formula, symmetry, method, threshold energy for direct absorption of 1 per micrometer [eV], calculated onset–gap separation (E_onset − E_gap) [eV], threshold energy for direct absorption of 10 per micrometer [eV], α_dir(589 nm) [per μm], theoretical maximum power conversion efficiency of a 0.5 μm thick solar cell from direct absorption [%]
Fe1 La1 O6 Sn1 Sr1, #7, r2SCAN+U shifted to the HSE06 gap, 3.90, 0.10, 4.48, 0.00, 0.1
bismuth niobate, #88, r2SCAN shifted to the HSE06 gap, 4.25, 0.22, 4.28, 0.00, 0.0
lithium hexafluorogermanate, #150, r2SCAN shifted to the HSE06 gap, 9.28, 0.18, 9.60, 0.00, 0.0
NaCaGeO3(OH), P21, r2SCAN shifted to the HSE06 gap, 5.90, 0.26, 6.44, 0.00, 0.0
Cl6 Rb3 V1, #15, r2SCAN+U+rVV10 shifted to the HSE06 gap, 3.16, 0.12, 4.78, 0.00, 1.0
strontium gallate, #14, r2SCAN shifted to the HSE06 gap, 4.97, 0.03, 5.53, 0.00, 0.0
ordered Na₀.₅Li₀.₅YbF₄, #63, r2SCAN shifted to the HSE06 gap, 6.68, 0.03, 13.77, 0.00, 0.0
Mg2RhO2(BO3), Pbam, r2SCAN shifted to the HSE06 gap, 3.84, 0.30, 4.03, 0.00, 0.3
Li4 O4 Pu1, #12, r2SCAN shifted to the HSE06 gap, 3.93, 0.40, 5.45, 0.00, 0.3
I4 K1 Rb2 Tl1, #10, r2SCAN shifted to the HSE06 gap with spin–orbit coupling, 3.86, 0.02, 4.10, 0.00, 0.1
double perovskite strontium nickel tungstate, #87, r2SCAN+U shifted to the HSE06 gap, 4.57, 0.22, 4.69, 0.00, 0.0
Zn2PaBr8, C2/m, r2SCAN+rVV10 shifted to the HSE06 gap, 4.24, 0.98, 5.97, 0.00, 0.1
F8 K2 Na1 Pu1, #139, r2SCAN shifted to the HSE06 gap, 4.60, 0.93, 4.72, 0.00, 0.2
F4 O2 Rb2 Re1, #12, r2SCAN shifted to the HSE06 gap, 3.41, 0.01, 5.81, 0.00, 0.2
rubidium aluminum tungstate, #164, r2SCAN shifted to the HSE06 gap, 6.37, 0.06, 6.52, 0.00, 0.0
LuP3O9, Cc, r2SCAN shifted to the HSE06 gap, 8.42, 0.78, 9.17, 0.00, 0.0
C2 K1 O6 V1, #2, r2SCAN+U shifted to the HSE06 gap, 3.43, 0.21, 4.75, 0.00, 0.9
Ge1 K1 S4 Y1, #4, r2SCAN+rVV10 shifted to the HSE06 gap, 3.67, 0.21, 4.22, 0.00, 0.7
Fe2 O9 S2, #12, r2SCAN+U shifted to the HSE06 gap, 3.92, 0.02, 4.04, 0.00, 0.1
O7 Si2 Sr1 Ti1, #5, r2SCAN shifted to the HSE06 gap, 4.77, 0.10, 4.97, 0.00, 0.0
In1 Mg2 O6 V1, #146, r2SCAN shifted to the HSE06 gap, 3.35, 0.06, 3.64, 0.00, 1.9
Ag2 F6 Ga1 Tl1, #148, r2SCAN shifted to the HSE06 gap, 4.49, 0.03, 4.87, 0.00, 0.0
C15H8F2O, Pmn21, r2SCAN+rVV10 shifted to the HSE06 gap, 3.78, 0.17, 4.09, 0.00, 0.2
Ca2 Mn1 O3, #164, r2SCAN+U shifted to the HSE06 gap, 4.67, 0.37, 5.90, 0.00, 0.0
C₁₅H₁₅Br₂NO₄, #2, r2SCAN+rVV10 shifted to the HSE06 gap, 4.03, 0.00, 4.05, 0.00, 0.0
C₄H₆AgN₃, #33, r2SCAN+rVV10 shifted to the HSE06 gap, 5.09, 0.18, 5.43, 0.00, 0.0
lithium potassium sulfate, #159, r2SCAN shifted to the HSE06 gap, 8.83, 1.56, 9.51, 0.00, 0.0
La2 O10 Ti3 Zn1, #119, r2SCAN shifted to the HSE06 gap, 4.07, 0.40, 4.73, 0.00, 0.1
ordered In₀.₅Ga₁.₅O₃, #8, r2SCAN shifted to the HSE06 gap, 3.74, 0.39, 4.77, 0.00, 0.5
Li1 Ni1 O4 Pa1, #74, r2SCAN+U shifted to the HSE06 gap, 4.81, 0.21, 5.32, 0.00, 0.0
Cl9 Hg1 Mg2 Rb3, #164, r2SCAN+rVV10 shifted to the HSE06 gap, 4.01, 0.49, 4.85, 0.00, 0.1
Cl6 Rb1 Sr1 Y1, #163, r2SCAN+rVV10 shifted to the HSE06 gap, 6.88, 0.04, 6.95, 0.00, 0.0